DFT results

| crystal | system | method | remark | transition-state Bader charge of the reacting Ta atom [e] | transition-state Bader charge of the reacting Hf atom [e] | transition-state Bader charge of the reacting O atom [e] |
|---|---|---|---|---|---|---|
| bare cubic TaN(100), distorted | reaction HfCp(OMe)3 → Hf(C5H5)(OMe)2* + OMe* (HfCp(OMe)3 = (cyclopentadienyl)trimethoxohafnium), 1.54 nm² cell | r2SCAN+rVV10 | a structure isn't fully relaxed; the ideal slab's distortion is peculiar to this cell | 1.93 | 2.31 | -1.21 |